At the PBEsol level, a neutral vacant Zn site in MgNbZn2 in No. 123 (32-atom supercell, referenced to the pure elements) shows an E_form of 1.4 eV.

At the r2SCAN+SOC level, the neutral Ca self-interstitial in CaLa2Pd2 in No. 127 (30-atom supercell, referenced to the pure elements) (remark: doubtful: it includes the strain energy of another functional's geometry) shows an E_form of 2.4 eV.

At the HSE06 level, a neutral Se vacancy (next to 2 Nb and 1 Pd) in PdNb2S2Se4 in C2/m (27-atom cell, from the pure elements) (remark: doubtful: it includes the strain energy of another functional's geometry) shows an E_form of 2.5 eV.

At the PBEsol level, neutral antisite Mg on the Ga sublattice in MgPdGa in No. 107 (27-atom supercell, referenced to the pure elements) shows an E_form of 0.3 eV.

According to HSE06, neutral antisite In on the Ga sublattice (site 2 of 2) in InGa2Al3Sb6 in No. 8 (36-atom supercell, referenced to the pure elements) (remark: doubtful: it includes the strain energy of another functional's geometry) has an E_form of 0.1 eV.

According to SOGGA, neutral antisite Ni on the Ga sublattice in La2Ni2Ga in No. 65 (30-atom supercell, referenced to the pure elements) (remark: doubtful: it includes the strain energy of another functional's geometry) has an E_form of 1.4 eV.

According to r²SCAN, a neutral Mg-on-Sb antisite (5-fold site) in MgLa2Ni4Sb3 in P-4m2 (30-atom cell, from the pure elements) has an E_form of 2.3 eV.

At the PET-OMat-S+D3(BJ) (machine-learned potential) level, neutral antisite Ga on the Sb sublattice (site 3 of 6) in In3Ga5P2Sb6 in No. 25 (32-atom supercell, referenced to the pure elements) shows an E_form of 0.8 eV.

At the r²SCAN level, a neutral Bi vacancy in IrBiO4 in P-1 (36-atom cell, from the pure elements) (remark: doubtful) shows an E_form of 5.1 eV.

According to PET-OMat-S (machine-learned potential), a neutral vacant Ta site in TaNb3VN5 in No. 38 (50-atom supercell, referenced to the pure elements) has an E_form of 2.8 eV.

According to PET-MAD-S 1.6 (machine-learned potential), a neutral vacant S site (next to 2 Nb and 1 Ni) in NiNb2S6 in No. 12 (27-atom supercell, referenced to the pure elements) (remark: doubtful: it includes the strain energy of another functional's geometry) has an E_form of 2.2 eV.

According to r²SCAN, neutral antisite P on the Te sublattice (site 2 of 2) in Y4SnPTe2 in No. 10 (32-atom supercell, referenced to the pure elements) has an E_form of -0.2 eV.